{"formula": "two-atom system of uncharged Pd and Os in free space", "case": "lowest-lying state found, unrestricted orbitals", "xc": "scalar-relativistic r²SCAN", "net number of unpaired electrons at 1.1 Å": 2, "net number of unpaired electrons at 1.2 Å": 2, "net number of unpaired electrons at 1.3 Å": 0.00, "net number of unpaired electrons at 1.4 Å": 2, "net number of unpaired electrons at 1.5 Å": 2, "net number of unpaired electrons at 1.6 Å": 4}
{"formula": "alpha-Al2O3", "sg": "#167", "case": "carbon at the aluminum position (C_{Al}), charge +3, C1 but nearly C3 symmetry, local vibrational mode: the 3rd highest of 3, mostly of atoms other than the defect's C", "xc": "PBEsol at r²SCAN's lattice", "remark": "its lab check passed, but had no case like this", "harmonic frequency [cm^-1]": 1034}